HSE06-D3(BJ)//r2SCAN+rVV10 run on α-quartz SiO₂(0001) slab at a geminal hydroxyl coverage of 9.7 OH/nm², etch step (*O)2SiF2 + MeOH(g) → (*O)SiF2(OCH3) + *OH (MeOH breaking the Si-O back bond), simulation cell of 1.44 nm² (remark: r2SCAN+rVV10 missed its lab check on barriers; a higher saddle may lie on the way) finished: activation barrier relative to the adsorbed reactants = 1.38 eV, relative TS energy (separated reactants = 0) = 0.61 eV, E_a,rev = 0.78 eV